Simulation summary

Q: What does PBEsol on HSE06 geometries give for interstitial Os in diamond cubic Si (Fd-3m) (charge -1, spin 1/2, about D2d symmetry, nucleus: Si with 4 Si at 2.30 to 2.35 Å, 4.77 Å from the atom with the most spin, mean of 4 alike) (remark: the isotropic part lacks core polarization)?
A: The ²⁹Si isotropic hyperfine coupling constant is 3.59 MHz and the silicon-29 dipolar hyperfine coupling constant (A∥ − A_iso)/2 is 0.15 MHz.